First-principles data

We ran GGA-PBEsol on tetragonal Sn2Zn3Te5 [I-4m2] (remark: without LO-TO splitting) and found that its highest-frequency Γ mode without LO–TO splitting is 179 cm-1.